{"formula": "RbH2OF", "sg": "Pnma, #62", "case": "(010) surface, thickness t = 4.1 Å", "xc": "HSE06", "remark": "doubtful: the cells may differ in a second way, such as a distortion that only some of them made, so their differences needn't come from the stated change", "calculated minimum direct band gap [eV]": 6.580}
{"formula": "TiSr2O3F2", "sg": "P4/nmm, #129", "case": "(100) surface, thickness t = 3.8 Å", "xc": "HSE06", "calculated minimum direct band gap [eV]": 5.519}
{"formula": "CaSb2F12", "sg": "C2, #5", "case": "2D slab, 1 monolayer", "xc": "HSE06+D3(BJ)", "calculated minimum direct band gap [eV]": 7.530}
{"formula": "Bi2BaO6", "sg": "Fddd, #70", "case": "(010) surface, thickness t = 6.1 Å", "xc": "optPBE-vdW", "calculated minimum direct band gap [eV]": 1.366, "experiment": "bulk Bi2BaO6 (P-31m): optical gap = 1.93 eV (diffuse reflectance)"}
{"formula": "AgCdInSe3", "sg": "Cm", "xc": "HSE06", "calculated minimum direct band gap [eV]": 0.737}
{"formula": "In6TeS2Se3", "sg": "Cm, #8", "xc": "SG4", "calculated minimum direct band gap [eV]": 0.479}
{"formula": "SnPb2S3", "case": "(100) slab, roughly 8 Å in thickness, a {110} face of the cubic parent, outermost lead substituted with zinc", "xc": "HISS+SOC", "calculated minimum direct band gap [eV]": 1.452}
{"formula": "thallium triiodide", "sg": "Pnma, #62", "case": "(001) surface, thickness t = 14.4 Å", "xc": "HSE06", "calculated minimum direct band gap [eV]": 2.742}
{"formula": "RbLiSe", "sg": "P4/nmm", "case": "(100) surface, 20.5 Å film", "xc": "SCAN", "calculated minimum direct band gap [eV]": 2.782}
{"formula": "Mg2V2O7", "sg": "C2/m", "xc": "HISS", "calculated minimum direct band gap [eV]": 5.051, "hole effective mass mh* harmonically averaged over directions [m₀]": 2.338}
{"formula": "K2Rb2OBr2", "sg": "I4/mmm, #139", "case": "(100) surface, thickness t = 10.3 Å", "xc": "HISS", "calculated minimum direct band gap [eV]": 2.599}
{"formula": "InHg2AgS4", "sg": "Cm, #8", "case": "(010) surface, thickness t = 4.1 Å", "xc": "PBEsol", "calculated minimum direct band gap [eV]": 1.866}
{"formula": "Y2CN2O2", "sg": "P-3m1", "case": "(11-20) surface, 5.5 Å film", "xc": "HSE06", "calculated minimum direct band gap [eV]": 3.713}
{"formula": "Be2MgS3", "sg": "Cc, #9", "xc": "GW (G0W0@PBEsol)", "calculated minimum direct band gap [eV]": 4.472}
{"formula": "MoAgLiO4", "sg": "I-4, #82", "xc": "HSE06", "calculated minimum direct band gap [eV]": 4.829}
{"formula": "Cd4HgS4Te", "sg": "Imm2", "case": "(100) surface, 6.4 Å film", "xc": "PBEsol", "calculated minimum direct band gap [eV]": 0.897}
{"formula": "Al2InAs3", "sg": "Pmn21, #31", "case": "(100) surface, thickness t = 12.3 Å", "xc": "HSE06", "calculated minimum direct band gap [eV]": 1.946}
{"formula": "RbKC2", "sg": "Pnma", "xc": "rev-vdW-DF2", "calculated minimum direct band gap [eV]": 3.685}
{"formula": "Sc2YN3", "sg": "Pmmn, #59", "case": "(100) surface, thickness t = 9.7 Å", "xc": "HSE06", "calculated minimum direct band gap [eV]": 1.573}
{"formula": "In3BiS6", "sg": "P21/m, #11", "case": "(010) surface, thickness t = 3.9 Å", "xc": "HISS+SOC", "calculated minimum direct band gap [eV]": 2.732}
{"formula": "Al2InP2As", "case": "(100) slab, ≈8-Å-thick layer with the outermost As substituted by Sb, indices in the ordered crystal's lattice basis", "xc": "TM", "calculated minimum direct band gap [eV]": 1.200}
{"formula": "LiNaTe", "sg": "Pnma, #62", "xc": "HSE06", "calculated minimum direct band gap [eV]": 3.202}
{"formula": "cesium metavanadate", "sg": "Pbcm, #57", "case": "(010) surface, thickness t = 18.2 Å", "xc": "HSE06", "calculated minimum direct band gap [eV]": 4.512}
{"formula": "copper gallium telluride", "case": "(110) slab, ca. 8 Å thick, outermost tellurium exchanged for selenium", "xc": "PBEsol", "calculated minimum direct band gap [eV]": 1.021}